Crystal	Theory	Remark	log10 of the compensating charge density in cm⁻³
ZnTe grown at 485 °C (anion share 0.42) with P at a doping level of 10^16.8 cm⁻³	our DFT code (r2SCAN)	an upper limit	12
WS2 grown at 900 °C (anion share 0.6) with Ta at a doping level of 10^19 cm⁻³	VASP (PBEsol with hybrid band edges)	an upper limit	12
BAs grown at 900 °C (anion share 1) with Be at a doping level of 10^18.55 cm⁻³	VASP (PBEsol with hybrid band edges)	an upper limit	12
sample of SnSe grown at 300 °C (anion share 1) with 10^18.5 Na and 10^19.4 Pb dopant atoms per cubic centimeter	VASP (PBEsol with hybrid band edges)	an upper limit	12
GaSb doped to 10^18.2 cm⁻³ with zinc, grown at 400 °C in 10^−3 bar of hydrogen with the anion chemical potential a fraction 0.4 of the way from the anion-poor to the anion-rich limit, and subsequently annealed at 350 °C	HSE (33% exact exchange) defect energies in mass action	an upper limit	12